DFT results

When C2/m Zn2V2O7(111) on P42/mnm TiO2(100) is calculated with r²SCAN+rVV10, the work of separation is 1.21 J/m², the shortest distance across is 1.95 Å and the interface dipole is -0.563 eV. We ran r²SCAN+rVV10 with HSE06 band edges on a BiFeO3(11-20)/SnO2(100) stack, coincidence cell 2 and found that its valence offset (film less substrate) is 0.869 eV and its conduction offset (film less substrate) is 1.40 eV. When Fm-3m TiN(100) on P213 CoSi(100) is calculated with r²SCAN+rVV10, the work of separation is 2.71 J/m², the shortest distance across is 1.92 Å and the contact potential is -1.72 eV. When P3221 CaIr2P2(10-10) on Pna21 BeSiN2(010) is calculated with r²SCAN+rVV10, the work of separation is 1.76 J/m², the shortest distance across is 2.10 Å and the interface dipole is -2.05 eV.